First-principles data

Within r2SCAN, Cu at the (11-24)[1-100] symmetric tilt grain boundary in hcp Ru (substituting for Ru 1.8 Å from the boundary plane, one solute atom per 0.65 nm²) (remark: this method missed its lab check) is found to have a segregation energy from substitutional solution in bulk ruthenium (negative when the solute is bound) of -0.22 eV.